r2SCAN+U and HSE06 run on Y2Cr2O7 in I41/a, tetragonal finished: highest longitudinal-optic (LO) polar mode frequency = 748 cm⁻¹